Calculated properties

thermal ALD of Ni on an Ni(111) substrate with sequential NiCp(NO), CH3CH2I and H2 exposures in that order, doses: 10 Pa for 2 s then 100 Pa for 10 s then 100 Pa for 10 s, with 5 s purges by a mean-field microkinetic model on optB88-vdW//rev-vdW-DF2 (worse than guessing on published processes) (remark: this model missed its lab check; the model has no sink for the precursor's carbon, so any that stays limits growth; no growth of Ni, with solid C favoured; that may be false, as this functional puts deposition too far uphill) => net Ni GPC at 100 °C 0.00 atoms/nm²